Computed values

HSE06@PBE run on Ga5AlSb6 (P3m1) finished: computed band gap = 0.7 eV
PBE+D3(BJ) run on In3GaSe4 (P3m1), uniaxially strained by +1% along [11-20] finished: lattice constant a = 3.965 Å, lattice constant c = 16.56 Å, density = 5.345 g/cm³, mean distance to the nearest neighbour = 2.616 Å, shortest distance from In to its first shell of neighbours = 2.628 Å, longest distance from In to its first shell of neighbours = 2.790 Å
SevenNet-0+D3(BJ) (machine-learned potential) run on Ga3YN4 (P3m1) finished: lowest optical phonon at the zone centre (negative if imaginary) = 49.62 cm⁻¹
DFT (PBEsol) run on CaCr4S8 (R-3m), in the ferromagnetic phase (remark: doubtful) finished: density of states within about 0.4 eV of the Fermi level = 0.548 states/eV per atom, spin polarisation near the Fermi level = 94.27 %
SCAN run on ZnCo6P4 (P-6m2) finished: density of states within about 0.4 eV of the Fermi level = 0.545 states/eV per atom
WC run on BaPbSn2O6 (P4/mmm) (remark: doubtful) finished: hole mass (harmonic mean over directions) = 1.528 m_e
DFT (PBE) run on AgIr3Ni2 (P3m1), on the lattice of RuIr3Ni2 finished: density of states within about 0.2 eV of the Fermi level = 1.251 states/eV per atom, spin polarisation near the Fermi level = 4.46 %, largest spin moment on one atom = 0.509 μB
DFT (PBE) run on MgSn5O6 (Cm), uniaxially strained by +2.4% along [010] (remark: doubtful) finished: electron effective mass = 0.46 electron masses